First-principles data

According to r²SCAN+U+rVV10, monoclinic AlTiS3 (C2/m, monoclinic) has an average volume per atom of 18.6 A^3/atom.
According to r²SCAN, tetragonal Ca5Pd3N5 (P4/mmm, tetragonal) has an average volume per atom of 16.0 A^3/atom.
According to r²SCAN, tetragonal Li6TiSi (P-4m2, tetragonal) has an E_f of -0.18 eV/atom.
At the r²SCAN level, the (01-18) surface of ZnGaAsPo (R3m) shows a surface energy σ of 0.36 J/m2.